DFT results

Formula; Symmetry; System; Functional; Remark; Result; observed
G-phase Hf6Co7Al16; -; -; r²SCAN; -; atomic volume 15 Å³ per atom; -
orthorhombic LiGd5; Pmma, #51; -; r²SCAN; -; "volumetric mass density 6.96 g/cm^3; energy above the convex hull of competing phases 79 meV/atom; cohesion energy 3.54 eV per atom; DOS at the Fermi level 0.94 per eV per atom"; -
orthorhombic Rb2Ag2ZrS4; C222, #21; -; r²SCAN+rVV10; -; "volumetric mass density 4.15 g/cm^3; energy above the convex hull of competing phases 17 meV/atom; cohesion energy 4.11 eV per atom"; -
La6Rh3Pd; P21/m; -; r²SCAN+rVV10; -; bulk modulus K 49 GPa; -
tetragonal ordered Hf0.8Zr0.2N; I4/m, #87; -; r²SCAN; 100% if the elements aren't told apart; surface area fraction of the dominant form on the equilibrium crystal shape 67 %; -
hexagonal Ba3MgSb2O9; P6_3/mmc, #194; -; r²SCAN+U, scaled to measurement; -; photoluminescence (PL) emission energy of divalent manganese from r2SCAN with a Hubbard U correction 2.13 eV; -
tetragonal SrBePF; P4/nmm, #129; (102) surface plane; the study of adsorption in HSE06+D4 (starting from r²SCAN's structures); -; ΔE_H* (HSE06+D4) 1.12 eV; -
monoclinic Cu2CdIn2Se5; Cm, #8; -; the study of doping limits (r²SCAN, against HSE06's band edges); -; "E_CBM − E_pin for n-type doping -0.24 eV; p-type doping limit above the VBM 0.07 eV"; -
tetragonal Li2BaSnS4; I-42m, #121; -; DD-RSH-CAM with spin-orbit coupling; -; calculated DD-RSH-CAM E_g(min. direct) − E_g(fundamental) 0.00 eV; -
tetragonal SrAg2SiS4; I-42m, #121; -; G0W0 from r²SCAN (with r²SCAN's spin-orbit coupling added); -; "calculated direct bandgap E_g,dir (G0W0 with SOC) 2.76 eV; calculated ΔE_g (direct minus fundamental, SOC-corrected G0W0) 0.85 eV"; -
orthorhombic Mn4Fe3Al; Immm, #71; (001) surface plane; the study of adsorption in BEEF-vdW (on RPBE's structures); -; "BEEF-vdW ensemble uncertainty in the H adsorption energy 0.07 eV; BEEF-vdW ensemble uncertainty in the S adsorption energy 0.16 eV; BEEF-vdW error estimate for the adsorption energy of hydrogen relative to that of sulfur 0.15 eV"; -
SrCa7V8O16; C2; (100) surface; r²SCAN; -; surface formation energy 1.5 J m-2; -
tetragonal Fe4Zn5; I4/mmm, #139; (310) surface plane; r²SCAN; -; electron work function 4.0 eV; -
Y6MnBi2; P-62m; -; r²SCAN; -; lowest E_f (antisite pair) 1.62 eV; -
hexagonal Ru3Ir; P6_3/mmc, #194; -; r²SCAN; -; "volumetric mass density 15.06 g/cm^3; energy above the convex hull of competing phases -10 meV/atom; cohesion energy 6.56 eV per atom; DOS at the Fermi level 0.74 per eV per atom"; -
tetragonal SrRh4Zn8; I4/mmm, #139; -; r²SCAN; -; average energy of a set of vacancies 0.87 eV; -
orthorhombic Sr2Ga2O5; Pbca, #61; bromine at an interstitial site; r²SCAN, against HSE06's band edges; -; "donor depth below E_c 2.56 eV; acceptor ionisation energy (E_A − E_V) 2.27 eV; depth ΔE of the deepest defect level from the closer of E_c and E_v 2.27 eV"; -
Tm5Rh4Ge10; P4/mbm; -; r²SCAN; -; bulk modulus K 121 GPa; -
orthorhombic BaTa2O6 (barium metatantalate); Imma, #74; -; r²SCAN; -; calculated band gap 3.2 eV; BaTa2O6 (orthorhombic): band gap 4.1 eV
Ba3AlSb3; Cmce; -; G0W0 with spin-orbit coupling; -; calculated band gap 1.1 eV; -
orthorhombic CdGaSbS; Pca2_1, #29; (010) surface plane, against: water; band alignment (HSE06, as a correction to r²SCAN+rVV10); -; "band-edge margin for hydrogen production at pH 7 with the HSE06 hybrid functional 0.44 eV; VBM offset below the O₂/H₂O redox level at pH 7 (HSE06) -0.12 eV; min(HER margin, OER margin) at pH = 7 (HSE06, most stable surface) -0.12 eV"; -
Y2CuGe3; Fmmm; -; r²SCAN+rVV10; -; formation energy from the elements -0.8 eV per atom; -
orthorhombic SrCdGeS4; Ama2, #40; -; r²SCAN+U, at the ground state's structure; -; predicted Ce³⁺ 5d level position below the host CBM 0.37 eV; -
monoclinic Hg3SeS2; Cc, #9; -; HSE06; -; calculated lowest direct bandgap 0.14 eV; -